DFT results

Calculations on an ultrathin sheet of GeSe (+1.6% uniaxial strain along a shortest lattice vector) with HSE06@PBE yield an electron affinity χ of 3.3 eV. Calculations on a sheet of InGaSe2 with PBEsol (remark: doubtful) yield an electron affinity χ of 4.2 eV. With PBE, we obtain for an ultrathin sheet of SnPt3S2Se6 an electron affinity χ of 4.5 eV. Calculations on an ultrathin sheet of WS2 with PBE yield an electron affinity χ of 3.9 eV. Calculations on an ultrathin sheet of InS (on the lattice of InSe) with PBEsol yield an electron affinity χ of 4.9 eV. With BLYP, we obtain for an ultrathin sheet of Zr2PtSe6 (on the lattice of HfZr2Se6) an electron affinity χ of 4.5 eV. With PBE, we obtain for an ultrathin sheet of Sb4SSe5 an electron affinity χ of 4.9 eV. Calculations on an ultrathin sheet of Bi2Se2Te (+1.5% biaxial strain in its plane) with PBE+D3(BJ) yield an electron affinity χ of 4.9 eV.